Simulation summary

With PET-OMat-S (machine-learned potential), we obtain for rhombohedral In7P4As3 (space group R3m, no. 160) (remark: without LO-TO splitting) a top optical phonon of 306 cm-1.

Calculations on orthorhombic CuInPI (space group I2_12_12_1, no. 24) (+3% shear, axes [010] and [001]) with DFT-PBE yield an energy relative to the unstrained cell of 1.122 meV/atom and a shear stress of 0.426 GPa.

Calculations on hexagonal MgMn6Sn6 (space group P6/mmm, no. 191) (alternating spin-up and spin-down (10-11) planes) with DFT-PBE yield a density of 7.488 g/cm³ and a mean distance to the nearest neighbour of 2.775 Å.

With PET-OMat-S (machine-learned potential), we obtain for a sheet of ReSSe a mean in-plane Young's modulus of the sheet of 45.37 N/m.